We ran r²SCANh on B6 Ca1 Hf1 O18 Sr6 (space group R-3, no. 148) and found that its cell volume per atom is 13 Å^3/atom.

We ran r²SCAN+U on Cu1 Ge1 Ni1 O4 (space group Imma, no. 74) and found that its total magnetic moment per atom is 0.0 Bohr magnetons per atom.